Compound  Space group  Case  Method  Result
Hf2MoPt  P4/mmm, tetragonal  neutral O interstitial (O_i), 32-atom supercell  r2SCAN meta-GGA  electronic density of states near the Fermi level (within about 0.4 eV) 0.641 states/eV per atom
Ti4Zr2C5  C2/m  -  TM  electronic density of states near the Fermi level (within about 0.4 eV) 0.469 states/eV per atom
BaMgPt2Al  I-4m2, tetragonal  Pd substituting for Pt (PdPt), substitution level 1/10  HSE06 hybrid DFT  electronic density of states near the Fermi level (within about 0.4 eV) 0.390 states/eV per atom
Sb4AsTe7  P-3m1, trigonal  -  r2SCAN+D3(BJ)  electronic density of states near the Fermi level (within about 0.4 eV) 0.365 states/eV per atom
Pt2PdAl  Fmmm, orthorhombic  -  DFT (PBEsol)  electronic density of states near the Fermi level (within about 0.4 eV) 0.554 states/eV per atom
Zr3SnTe8  P63mc  neutral Ar interstitial, 24-atom cell  LAK  electronic density of states near the Fermi level (within about 0.4 eV) 0.350 states/eV per atom
ZrBi  P2_13, cubic  neutral N interstitial (N_i), 32-atom supercell  HSE06 hybrid DFT  electronic density of states near the Fermi level (within about 0.4 eV) 0.376 states/eV per atom
CoNi4Cu3  P1, triclinic  -  HSE06 hybrid DFT  electronic density of states near the Fermi level (within about 0.4 eV) 0.266 states/eV per atom; spin polarization ratio near the Fermi energy -21.60 %; highest spin magnetic moment among all atomic sites 2.188 μB
Nb3Au  Pm-3n  La substituting for Nb, 8.33% La  optB88-vdW  electronic density of states near the Fermi level (within about 0.4 eV) 1.041 states/eV per atom
TiMo3N4  P3m1  C substituting for N (site 1 of 8), 12.5% C  r2SCAN+D3(BJ)  electronic density of states near the Fermi level (within about 0.4 eV) 0.383 states/eV per atom
BaSr3Au4Sn2  C2, monoclinic  -  DFT (PBEsol)  electronic density of states near the Fermi level (within about 0.4 eV) 0.377 states/eV per atom; energy of mixing ΔE_mix (reference states: Ba2Au2Sn and Sr2Au2Sn, both in space group Immm) 5.816 meV atom⁻¹
TaRu3Al2  P4/mmm, tetragonal  -  r2SCAN+SOC  electronic density of states near the Fermi level (within about 0.4 eV) 0.378 states/eV per atom